Computed values

rutile-type TiO2 with 1 Mg and 2 Sb substituted on the Ti sublattice per 8-formula-unit cell (lowest arrangement found, stress-free, space group Imm2, the ideal rutile cell's axes a ≤ b) was studied in PBEsol (remark: the same calculation in r2SCAN+rVV10 missed its lab check; the cell is polar, so this may be a frozen ferroelectric's response; its symmetry isn't settled; undoped rutile TiO2 comes out much too soft), where its ω_soft (E ∥ a) equals -4 cm^-1, its soft-mode frequency ωs in the b direction equals -4 cm^-1, its frequency of the soft mode polarized along c equals 157 cm^-1, its fractional soft-mode contribution to ε_ion along a equals 0.99, its soft-mode share of the b-axis lattice permittivity equals 0.99 and its soft-mode fraction of the ionic dielectric constant along c equals 0.16.

Within rev-vdW-DF2, the reaction Ir(acac)(CO)2* + O* → Ir(CH3C(O)CC(CH3)O)(CO)2* + OH* on Ir(111) precovered with 5.0 O per nm² (1.61 nm² cell, acac: acetylacetonate) is found to have a C-H bond length in the transition state (breaking bond) of 1.51 angstrom, a H–O distance in the transition state, forming bond of 1.16 angstrom, a magnitude of the TS imaginary frequency with the slab atoms held fixed of 1052 cm^-1, a total net Bader charge of the adsorbed species in the TS geometry of -0.70 e and a ZPE correction to Ea,fwd of -0.19 eV.

An O atom (bonded to 1 In, 1 Ga and 2 Zn; 2.85 Å from the defect) at an O vacancy (charge 0; the missing O was bonded to 1 In, 1 Ga and 2 Zn; nearest metals Zn at 1.7 Å, Ga at 1.8 Å, Zn at 2.3 Å, In at 2.4 Å and Zn at 2.9 Å) in amorphous InGaZnO4 (cooled at 3 K/ps) was studied in HSE06 on r²SCAN geometries (remark: such values missed their lab check; a learned potential made the glass), where its oxygen-17 quadrupolar coupling C_Q equals -1.62 MHz.

Within PBEsol on HSE06 geometries, Ni on Si's site in diamond cubic Si (Fd-3m) (charge +1, spin 1/2, about C3v symmetry, nucleus: Ni with 4 Si at 2.28 to 2.29 Å, part of the defect and with the most spin) (remark: transition-metal guests' couplings missed their lab check; sensitive to the k-mesh; much of the isotropic part may be the PAW potential's error; rough, as it's sensitive to the k-mesh; the orbital term is left out, and may be large) is found to have a ⁶¹Ni isotropic hyperfine coupling constant a_iso of -0.64 MHz.

Within ωB97X-D3(BJ), gaseous LaH(vinyl)2⁺ (doublet, rearranged, cation of: hydridodivinyllanthanum) is found to have a closest La-H distance of 2.052 angstrom.

a single F-for-O substitution in amorphous-phase Ga2O3 (at an O site originally bonded to Ga at 1.86 Å, Ga at 1.86 Å, Ga at 1.91 Å, Fermi level at the conduction band minimum, against ½F2 and ½O2) was studied in HSE06 (remark: a learned potential made the glass; not checked against measurements; one site in one model), where its ΔEf (charge +1) equals 0.87 eV.

Within HISS, an O vacancy close to the interface between Al2O3 and 4H-SiC(0001) (4.3 Å into the amorphous Al2O3 from interface 2, the C face, (000-1), of 4H-SiC against Al2O3, at a site bonded to 3 Al) (remark: one site in one model; a metastable level in HSE06; the same calculation in HSE06 missed its lab check) is found to have a Fermi level above the 4H-SiC VBM at which charge states +1 and 0 have equal formation energy of 1.89 eV.

The reaction MoCl5 → MoCl4* + Cl* at a full inhibitor layer of methanethiol (bound by MeSH → CH3S* + ½ H2; 8.1 per nm²), less one molecule per cell, on clean W(110) (1.48 nm² cell, gas at 10 Pa) was studied in transition-state theory on r²SCAN+rVV10 (remark: not checked against measurements; a product has no bond to the surface, and might desorb; each molecule is taken to wait as the bound ion; the adsorbed precursor is ionized, so this holds only at about one per cell; the product can fall back, so it assumes a further step that takes 1 s; the reference layer relaxed to a lower form; with estimated vibrations), where its lg(r_net / s⁻¹) per site, competing pathways excluded, T = 250 °C equals -8.0, its lg(r_net / s⁻¹) per site, competing pathways excluded, T = 400 °C equals -6.4 and its lg(r_net / s⁻¹) per site, competing pathways excluded, T = 550 °C equals -5.4.

Within LAK on r²SCAN geometries, a Ga atom (bonded to 4 O; 3.12 Å from the defect) at an O vacancy holding one H (charge -1; as H on metal; the missing O was bonded to 1 In and 2 Ga; nearest metals Ga at 1.8 Å, Ga at 2.0 Å, Ga at 2.8 Å, In at 3.0 Å and Zn at 3.3 Å) in a-In–Ga–Zn–O with cation ratio In:Ga:Zn = 1:3:2 (remark: such values missed their lab check; a learned potential made the glass; metals trap two of the electrons, and in HSE06 such forms are almost never as stable as charge +1; includes a lasting rearrangement of the glass) is found to have a NQCC C_Q for Ga-71 of 17.1 MHz.

Within r²SCAN+rVV10, tetragonal (P42/nmc) Hf0.25Zr0.75O2 with Ce on 6.25% of the cation sites (stress-free, one quasi-random Zr23Hf7Ce2O64 cell) is found to have a mass density ρ of 7.134 g/cm3 and an effective phonon frequency of the polar modes of 197 cm^-1.

Within ωB97M-V/SMD//B3LYP-D4, the GeH(GeH3)2-H + HO2⁻ reaction (aqueous Ge–H oxidation, Ge cluster model) (2 further explicit waters, etchant at 1 mol/L, one-step oxidation) (remark: this method missed its lab check; B3LYP-D4 and ωB97M-V disagree, so the saddle may be misplaced; probably too high, as this functional overestimates saddles with a long O-O bond; ωB97M-V's barriers for Ge and SiGe are far above those from measured etch rates) is found to have a Gibbs energy of activation at 25 °C taken as the largest increase from the reactants or any preceding minimum of 140.9 kJ/mol, a log10 of the pseudo-first-order Eyring rate constant per bond in s⁻¹ at 25 °C and 1 mol/L etchant of -11.9 and a log_10 of the per-bond second-order Eyring rate constant (M⁻¹ s⁻¹) at 25 °C in the dilute limit of -11.9.

Within r²SCAN+rVV10, Li-doped wurtzite Zn0.67Mg0.33O with 4.17% cation substitution and compensating O vacancies on 2.08% of O sites (stress-free, one quasi-random Zn30Mg16Li2O47 cell) is found to have a Zn effective coordination number of 3.9, an average bond distance of Zn to its bonded neighbors of 1.963 angstrom, a Mg effective coordination number of 4.0, an average bond distance of Mg to its bonded neighbors of 1.962 angstrom, a Li effective coordination number of 3.4 and an average bond distance of Li to its bonded neighbors of 1.933 angstrom.

the thermal ALD cycle MoBr4 → purge → SiH3Cl → purge for MoSi2 on Si-terminated MoSi2(112) of the tetragonal phase (doses: 10 Pa for 2 s then 100 Pa for 10 s, with 5 s purges) was studied in a mean-field microkinetic model on rev-vdW-DF2 (worse than guessing on published processes) (remark: this model missed its lab check; growth from the precursor alone may be false; some by-products' volatility is assumed; self-limited growth, off the film's composition), where its net Mo GPC at 300 °C equals 0.86 atoms/nm² and its net Si GPC at 300 °C equals 0.52 atoms/nm².

the aqueous conversion of [In(C4H4O5)(H2O)3]⁺ (octahedral, singlet, ligand bound by 1 alcohol OH and 2 carboxyl O, protonated at coordinated alcohol O) to [In(C4H4O5)(H2O)4]⁺ (pentagonal bipyramidal, singlet, ligand bound by 1 alcohol OH and 2 carboxyl O, protonated at coordinated alcohol O) (balanced by liquid water; ligand, in any protonation state: L-malate) was studied in ωB97M-V/SMD//B3LYP-D4 with no outer waters (remark: not checked against measurements), where its standard ΔG at 25 °C equals 9.7 kJ/mol.

The reaction O-H* + HfCl4 → O-HfCl3* + HCl at a full inhibitor layer of acetic acid (bound by AcOH + OH* → C2H3O2* + H2O; 3.4 per nm²) on amorphous WO3, OH coverage 4.1 nm⁻² (native WOx model) (1.46 nm² cell, gas at 10 Pa) was studied in transition-state theory on rev-vdW-DF2//r²SCAN+rVV10 (remark: not checked against measurements; from a constrained structure, not a true saddle; one patch of a glass that a learned potential made; with estimated vibrations), where its lg(r_net / s⁻¹) per site, competing pathways excluded, T = 150 °C equals -6.4, its lg(r_net / s⁻¹) per site, competing pathways excluded, T = 250 °C equals -5.3 and its lg(r_net / s⁻¹) per site, competing pathways excluded, T = 350 °C equals -4.6.

C14 ReBe2 ((11-20) top surface, current in that plane and perpendicular to [0001], single crystal with fully diffuse surfaces) was studied in r²SCAN + a Boltzmann size-effect model (remark: not checked against measurements; its bulk resistivity comes from a calculation that missed its lab check), where its 295 K resistivity of a square nanowire, 5 nm × 5 nm cross-section equals 37.7 micro-ohm cm, its 295 K resistivity of a square nanowire, 10 nm × 10 nm cross-section equals 27.2 micro-ohm cm and its 295 K resistivity of a square nanowire, 20 nm × 20 nm cross-section equals 22.0 micro-ohm cm.

Within HISS, an As(Ga)3 dangling-bond defect near the GaAs(110)/HfO2 interface (1.2 Å into the GaAs from interface 2, the lower (110) face of GaAs against HfO2, total charge +1, reaction: As-H + H in a bond of the channel → bare As + H2) (remark: one path at one site in one model; the bonds that change differ from those named; the end was held apart, and is no minimum; the H2 is bound to the site; the products have a lower arrangement; a lower spin state wasn't relaxed; not checked against measurements) is found to have an EFS − EIS of 2.26 eV.

The divacancy in diamond-cubic Ge (at the measured lattice, charge -2, spin 1, about C2h symmetry, nucleus: Ge with 4 Ge at 2.45 to 2.46 Å, 6.71 Å from the atom with the most spin, mean of 2 alike) was studied in r²SCAN on HSE06 geometries (remark: the ground state is unsure; probably depends on the cell's size; the isotropic part lacks core polarization), where its ⁷³Ge Fermi contact hyperfine interaction equals -5.88 MHz and its ⁷³Ge anisotropic hf coupling A_aniso (A∥ = A_iso + 2A_aniso) equals -0.29 MHz.

Within transition-state theory on rev-vdW-DF2//r²SCAN+rVV10, the reaction [C11H19O2]* + HfCl4 → Cl* + [C11H19O2]HfCl3 at a full inhibitor layer of 2,2,6,6-tetramethyl-3,5-heptanedione (enol) (bound by Hthd + OH* → C11H19O2* + H2O; 1.4 per nm²) on a-SiO2 with a surface OH coverage of 4.1 per nm² (1.45 nm² cell, gas at 10 Pa) (remark: not checked against measurements; an unconfirmed saddle; one patch of a glass that a learned potential made; the reference layer relaxed to a lower form; the slab has a lower form; with estimated vibrations) is found to have a lg(r_net / s⁻¹) per site, competing pathways excluded, T = 150 °C of -18.8, a lg(r_net / s⁻¹) per site, competing pathways excluded, T = 250 °C of -15.5 and a lg(r_net / s⁻¹) per site, competing pathways excluded, T = 350 °C of -13.2.

the gas-phase dissociative electron attachment e⁻ + SnMe(OMe)3 → SnMe(OMe)2⁻ + OCH3 was studied in PBE0-D3(BJ)//ωB97X-D3(BJ) (remark: not checked against measurements), where its thermodynamic threshold energy at 0 K equals 0.74 eV.

missing O atom near the interface of amorphous SiO2 with amorphous InGaZnO4 (4.1 Å into the amorphous SiO2 from interface 1, at a site bonded to 2 Si) was studied in HSE06 (remark: one site in one model; shallow levels aren't counted), where its charge state stable throughout the band gap of amorphous InGaZnO4 equals 2 e.

Within LDA, wurtzite AlN alloyed with Mg and Ge at 4.17% and 4.17% of the cation sites, respectively (stress-free, one quasi-random Al44Mg2Ge2N48 cell) is found to have an ε⊥(0) relative to c at fixed strain of 8.15 and a static k value along c at fixed strain of 9.61.

Within ωB97M-V//ωB97X-D3(BJ), gaseous InMe(OEt) (name: ethoxo(methyl)indium) (remark: not checked against measurements) is found to have a vertical IP of 7.45 eV, an adiabatic ionisation energy of 6.39 eV, a VEA of 1.35 eV, an electron affinity (adiabatic) of 1.77 eV and an anion VDE of 2.09 eV.

Within ωB97M-V/SMD//B3LYP-D4, the breaking of the Ga-As bond in a cluster model of GaAs, Ga(OH)2(H2O)-AsH2, on reaction with H3PO4 in the aqueous phase (no further explicit waters, etchant at 1 mol/L, a path on which the metal first binds the new group) (remark: this method missed its lab check; no saddle was found, so a constrained structure stands in for it; includes the metal's uptake of water; the metal may hold too few waters) is found to have an electronic energy of the gallium–arsenic bond cleavage transition state (TS3) referenced to the infinitely separated reactants of -58.0 kJ/mol.